DFT results

formula, symmetry, theory, "calculated smallest direct band-gap energy Eg,dir [eV]"
Sr₂FeScAsO₃, "P4/nmm, No. 129", HSE06, 1.32